| crystal | case | theory | density ρ [g/cm^3] | effective polar phonon frequency perpendicular to the c axis [cm⁻¹] | c-axis effective polar phonon wavenumber [cm⁻¹] |
|---|---|---|---|---|---|
| wurtzite AlN with Mg on 25% of the cation sites and Zr on 25% of the cation sites, with the dopants filling adjacent basal planes in turn | stress-free, Al24Mg12Zr12N48 cell | r²SCAN+rVV10 | 3.844 | 569 | 531 |